We ran DFT (PBEsol) on Rb2PdH4 (I4/mmm) and found that its lowest q = 0 optical phonon frequency ν_opt (minus sign if imaginary) is 57.71 cm-1.